First-principles data

r²SCAN+SOC gives Ba2PtNi3 (space group R-3m) (ε_[0001] = +2%, uniaxial) a V/N of 19 Å3/atom.
DFT-PBEsol gives Cu2Ga2SeTe3 (space group Amm2) (remark: doubtful: it relaxed to a cell whose proportions differ from the given one's by over 8%) a V/N of 26 Å3/atom.